{"compound": "cubic perovskite CsCaCl3", "space_group": "Pm-3m", "method": "r²SCAN", "formation energy [eV per atom]": -2.62}
{"compound": "WCl4", "space_group": "C2/m", "experiment": "formation enthalpy = -106 kcal/mol (298 K)", "method": "HSE06", "formation energy [eV per atom]": -0.90}